Simulation summary

| crystal | system | theory | remark | ⁶⁷Zn C_Q [MHz] |
|---|---|---|---|---|
| underdense amorphous InGaZnO4 of density 5.24 g/cm³ | Zn atom (bonded to 4 O; 3.49 Å from the defect) at an O vacancy (charge 0; the missing O was bonded to 1 In, 1 Ga and 1 Zn; nearest metals In at 1.4 Å, Ga at 1.4 Å, Zn at 2.6 Å, Zn at 3.4 Å and Zn at 3.5 Å) | HSE06 on r2SCAN geometries | such values missed their lab check; a learned potential made the glass | -23.3 |
| amorphous In-Ga-Zn oxide (In:Ga:Zn = 4:2:3) | Zn atom (bonded to 4 O at 1.93 to 1.99 Å), defect-free, quenched sample 6 | HSE06 on r2SCAN geometries | such values missed their lab check; a learned potential made the glass; the sign means little, as η is near 1 | -6.5 |
| amorphous phase of In-Ga-Zn-O with 1:1:2 cation stoichiometry | Zn atom (bonded to 4 O; 3.64 Å from the defect) at an O vacancy holding one H (charge +1; as H on metal; the missing O was bonded to 2 Ga and 1 Zn; nearest metals Ga at 1.7 Å, Ga at 1.9 Å, Zn at 2.0 Å, In at 3.2 Å and Zn at 3.4 Å) | HSE06 on r2SCAN geometries | such values missed their lab check; a learned potential made the glass | 12.8 |